{"formula": "Sr2Sb2Te3", "sg": "C2/c, monoclinic", "xc": "rev-vdW-DF2", "cell volume per atom [Å³ per atom]": 36.6}
{"formula": "CaZnHf2N4", "sg": "P63mc, hexagonal", "xc": "r²SCAN", "cell volume per atom [Å³ per atom]": 12.6}
{"formula": "SrLaAlTiO6", "sg": "R3, rhombohedral", "xc": "r²SCAN", "cell volume per atom [Å³ per atom]": 11.4}
{"formula": "Ba3Sc2P4", "sg": "Pnna, orthorhombic", "xc": "r²SCAN", "cell volume per atom [Å³ per atom]": 31.8}
{"formula": "ZrAu2Al2", "sg": "P4/nmm, tetragonal", "xc": "r²SCAN", "cell volume per atom [Å³ per atom]": 18.1}
{"formula": "YMn2CmO3Se2", "sg": "C222, orthorhombic", "xc": "HSE", "cell volume per atom [Å³ per atom]": 17.5}
{"formula": "ZrV2S5", "sg": "C2/m", "xc": "r²SCAN+rVV10", "cell volume per atom [Å³ per atom]": 19.1}
{"formula": "Al3B", "sg": "P-3, trigonal", "xc": "r²SCAN", "cell volume per atom [Å³ per atom]": 13.9}